DFT results

rhombohedral Sb (space group R-3m), Fe substituting for Sb, 1 in 32
functional: AM05
remark: doubtful: it includes the strain energy of another functional's geometry
substitutional energy: 1.8 eV